1. gas-phase abstraction by NH₂ from Ir(EtCp)(CO)2, giving Ir(cyclo[C(CH₂CH₂)CHCHCHCH])(CO)₂ and NH₃: transition-state theory with Eckart tunneling on ωB97M-V//ωB97X-D3(BJ) (remark: not checked against measurements) log10 of the reaction probability per collision (100 °C, high-pressure limit) -8.2, log10 of the reaction probability per collision (200 °C, high-pressure limit) -7.6, log10 of the reaction probability per collision (300 °C, high-pressure limit) -7.1, log10 of the reaction probability per collision (400 °C, high-pressure limit) -6.8
2. amorphous In-Ga oxide (In:Ga = 1:5), O atom (bonded to 2 Ga; 3.91 Å from the defect) at an O vacancy holding two H (charge +2; as one H on metal and a hydroxyl; the missing O was bonded to 3 Ga; nearest metals Ga at 1.8 Å, Ga at 2.1 Å, Ga at 2.1 Å, Ga at 3.1 Å and Ga at 3.6 Å): r2SCAN (remark: such values missed their lab check; a learned potential made the glass) quadrupole coupling C_Q of ¹⁷O 5.37 MHz, field-gradient asymmetry η 0.62
3. reaction Ti(CH2)(CH3)Cp2* → Ti(CH3)Cp2* + CH2* on Si-terminated TiSi(210) (axes b < c < a): RPBE//rev-vdW-DF2 (remark: this method puts whole depositions too far uphill) reaction energy (each species adsorbed separately) -0.11 eV
4. α-cristobalite SiO₂(101) slab bearing 4.9 single silanols (≡Si-OH) per square nanometer of surface, band of the umbrella of CH3 bonded to C (mixed with the wag of CH2 bonded to C and O; 3 modes per cell) at the reacting site after the step O-H* + Hf(OEt)4 → O-Hf(OEt)3* + EtOH, in-plane cell area of 1.6 nm²: r²SCAN+rVV10 (remark: not checked against measurements; the product may have lower forms) infrared intensity (per cell, field normal to the surface) 2.3 km/mol
5. gaseous SiMe(NEt2), name: (diethylamido)(methyl)silicon: binary-encounter-Bethe (BEB) theory on Hartree-Fock orbitals with an ωB97M-V threshold (remark: this method missed its lab check) peak total electron-impact ionization cross section 19.2 Å²
6. rhombohedral LaAlO₃ [R-3c], hydrogen–calcium complex (Hᵢ–Ca_La), most stable geometry for each charge state: HSEsol (remark: rough, as the host's stress is far from linear; not checked against measurements) relaxation volume (charge +1, Fermi level at the valence band top) 1.8 Å³, relaxation volume (charge +1, Fermi level at the conduction band bottom) 0.0 Å³
7. non-crystalline In₂O₃, O atom (neighbours In at 2.13 Å (which has 5 O), In at 2.14 Å (6 O), In at 2.26 Å (5 O)), quenched structure 5, no defects, broadening of 1 eV, energy axis shifted so the ZnO peak matches experiment: LAK with a full core hole on r²SCAN geometries (remark: such values missed their lab check; a learned potential made the glass) onset of the O K-edge absorption (where the cross-section reaches 0.25 Mb) 530.89 eV, centroid of the O K-edge absorption (over 528 to 548 eV) 538.20 eV, peak energy of the O K-edge absorption (1st of 3 peaks) 532.9 eV, peak energy of the O K-edge absorption (2nd of 3 peaks) 538.5 eV, peak energy of the O K-edge absorption (3rd of 3 peaks) 545.7 eV
8. monoclinic HfO₂, strontium–barium complex (Sr_Hf–Ba_Hf), charge state -2, at the O site coordinated by 3 Hf at 2.04–2.14 Å: r2SCAN (remark: such values missed their lab check) initial-state O 1s binding-energy shift from the perfect crystal (one atom 1.4 Å from the defect's centre) 1.91 eV, initial-state O 1s binding-energy shift from the perfect crystal (one atom 2.5 Å from the defect's centre) -1.44 eV, initial-state O 1s binding-energy shift from the perfect crystal (one atom 2.7 Å from the defect's centre, the lower in value of 2 sorts there) -0.71 eV, initial-state O 1s binding-energy shift from the perfect crystal (one atom 2.7 Å from the defect's centre, the higher in value of 2 sorts there) 2.55 eV, initial-state O 1s binding-energy shift from the perfect crystal (one atom 2.8 Å from the defect's centre, the lower in value of 2 sorts there) -0.85 eV, initial-state O 1s binding-energy shift from the perfect crystal (one atom 2.8 Å from the defect's centre, the higher in value of 2 sorts there) -0.63 eV
9. zinc-blende InP [F-43m], Cu on In's site, net spin 2 μB at charge 0 and 1 μB at charge -1: HSE06 (remark: from an extrapolated curve; such values missed their lab check) relaxation energy (charge 0, from the geometry of charge -1) 0.09 eV, Huang Rhys factor (charge 0, from the geometry of charge -1) 6.0
10. Hf(CH₂)(CH₃)(ads) → Hf(CH₃)(ads) + CH₂(ads) on HfSi(210) (Si termination, cell axes b < c < a): harmonic transition-state theory on RPBE//rev-vdW-DF2 log10 of the forward rate constant in s⁻¹ (200 °C) 1.4, log10 of the forward rate constant in s⁻¹ (300 °C) 3.3, log10 of the forward rate constant in s⁻¹ (400 °C) 4.7, log10 of the backward rate constant in s⁻¹ (300 °C, per site at unit coverages) 7.5
11. reaction MoCp2Cl2(g) + 10/9 O3(g) → Mo(s) + 4/3 CpH(g) + 10/3 CO(g) + 2 HCl(g): r²SCAN+rVV10//rev-vdW-DF2 (remark: this method missed its lab check, putting depositions too far uphill) electronic reaction energy -3.19 eV, reaction free energy with each gas at 1 bar (200 °C) -7.09 eV, reaction free energy with each gas at 1 bar (300 °C) -7.82 eV, reaction free energy with each gas at 1 bar (400 °C) -8.54 eV
12. 4H-SiC:Mg (P63mc, [Mg] = 1.3×10²¹ cm⁻³, 2.78% of C sites), periodic array of neutral dopants, site beside 4 Si (quasi-cubic), at the undoped r2SCAN lattice, site symmetry 1, no spin-orbit coupling: HSE06 on r²SCAN geometries (remark: not checked against measurements; another form is close in energy, and other methods may prefer it; other states lie between the host-like edges) theoretical change in the band gap on doping (between the host-like band edges) 0.301 eV, theoretical gap between the doped cell's filled and empty bands (at the sampled k-points) 0.988 eV
13. α-In₂Se₃-type AlInSe₂Te monolayer, atomic planes Se/Al/Te/In/Se from bottom to top, reversed state with the fourfold cation uppermost, in-plane lattice held at the polar value, polar state having the fourfold cation beneath: r2SCAN (remark: not checked against measurements) energy relative to the polar form -16.50 meV per 5-atom cell, electrostatic potential step (vacuum above minus below) 1.299 V
14. Nb [Im-3m], substitutional Zn on the Nb site at the 1/2⟨111⟩ screw dislocation, dislocation with b = 1/2⟨111⟩ lying along ⟨111⟩, defect–image distance 8.5 Å along the line: r²SCAN on PBEsol geometries (remark: this method missed its lab check in other metals) binding energy to the dislocation (positive if they attract) 0.12 eV
15. S on Si's site with added H near the interface of SiO2 on Si0.75Ge0.25(001) strained to Si, at a depth of 3.9 Å in the Si₀.₇₅Ge₀.₂₅ from interface 1: r2SCAN (remark: one site in one model; not checked against measurements) binding energy (positive if bound) relative to a free H atom (charge +1 before and after) 2.73 eV, binding energy (positive if bound) relative to a free H atom (charge 0 before and after) 2.60 eV, binding energy (positive if bound) relative to a free H atom (Fermi level at the VBM of Si0.75Ge0.25) 2.73 eV, binding energy (positive if bound) relative to a free H atom (Fermi level at mid-gap of Si0.75Ge0.25) 2.73 eV, binding energy (positive if bound) relative to a free H atom (Fermi level at the CBM of Si0.75Ge0.25) 2.60 eV
16. Ti₅Si₃ [P6₃/mcm], lanthanum substituting for titanium, most stable of the symmetry-inequivalent sites: optB86b-vdW on r²SCAN geometries (remark: not checked against measurements) solution energy (against bulk La and bulk Ti) 2.20 eV
17. P in place of Si at the Pnma-NiSi(010)/TaN(0001) coincidence interface, the latter Ta-terminated and WC-type, substituting on the most compressed Si site, one solute atom per 1.42 nm², matched at 5:19 surface cells, rotated by 7.4°, TaN strained by 3.5% and -3%: r2SCAN (remark: not checked against measurements; an idealized interface, with no sites tried inside the TaN) segregation energy from a substitutional site in bulk NiSi (negative if bound) -0.28 eV
18. β-Si₃N₄(0001) with 6.0 × 10¹⁴ Cl/cm² and 6.0 × 10¹⁴ NH/cm², etch step (*N)2(*NH)SiCl + HF(g) + H2O(g) → (*N)2SiClF + *NH2 + H2O(g) (HF breaking the Si-N back bond (to *NH), with H2O as the proton's relay), simulation cell of 1.50 nm²: transition-state theory on HSE06-D3(BJ)//r²SCAN+rVV10 (remark: r2SCAN+rVV10 missed its lab check on barriers; a lower path may exist; the path runs on past a lower adduct) log10 of the rate constant of crossing the barrier in s⁻¹ (from the adsorbed state, 25 °C) -30.0, log10 of the rate constant of crossing the barrier in s⁻¹ (from the adsorbed state, 250 °C) -13.3, log10 of the rate constant of crossing the barrier in s⁻¹ (from the adsorbed state, 600 °C) -4.6
19. Ni(CH2CHCH2)Cp adsorbed on Ni-terminated δ-Ni2Si(100) (axes b < a < c) precovered with 5.7 CH3 per nm², in-plane cell area 1.05 nm²: optB88-vdW//rev-vdW-DF2 (remark: the same calculation in rev-vdW-DF2 missed its lab check on clean surfaces) formation energy (against Ni(CH2CHCH2)Cp(g)) -0.87 eV
20. H_i in a-In-Al-Zn-O (In:Al:Zn = 3:1:2), 16 sampled electron trap sites, E_F at the CBM: HSE06 (relaxed in HSE06) (remark: a learned potential made the glass; not checked against measurements) share of sites whose stable charge is +1 100 %
21. hydrolysis of the Ge–Si bond in the SiGe cluster model GeH₂(SiH₃)-SiH₃ by H2O in aqueous solution, no added explicit waters, c(etchant) = 1 mol dm⁻³, adduct-free direct pathway: r²SCAN-D4/SMD//B3LYP-D4 (remark: this method missed its lab check; the change with temperature is unreliable; ωB97M-V's barriers for Ge and SiGe are far above those from measured etch rates) log10 of the Eyring rate per bond in s⁻¹ (80 °C, in pure water) -18.9, log10 of the Eyring rate per bond in s⁻¹ (160 °C, in pure water) -13.8
22. Pt at the (11-22)[1-100] symmetric tilt grain boundary in hcp Ru, substituting on the most open Ru site, one solute atom per 0.95 nm²: r2SCAN (remark: this method missed its lab check) segregation energy from a substitutional site in bulk Ru (negative if bound) -0.19 eV
23. V_As–H pair near the Al₂O₃/In₀.₅Ga₀.₅As(001) heterointerface, cation-terminated substrate, depth 2.0 Å in In₀.₅Ga₀.₅As from interface 1, upper cation-terminated In₀.₅Ga₀.₅As(001)/Al₂O₃ interface: r2SCAN (remark: one site in one model; includes a wider rearrangement of the stack; not checked against measurements) passivation reaction energy (negative if exothermic) exchanging atoms with H2 molecules (Fermi level at mid-gap of In0.5Ga0.5As) 0.03 eV
24. corundum (Al₂O₃), hydrogen–gallium complex (Hᵢ–Ga_Al), overall spin moment 0 μB when the defect charge is -1, 1 μB when it is -2: DD-r²SCAN (remark: from an extrapolated curve; such barriers missed their lab check, and real ones can be far lower) classical capture barrier from the configuration-coordinate curves (electron capture at charge -1) 0.08 eV, Marcus capture barrier (electron capture at charge -1) 0.07 eV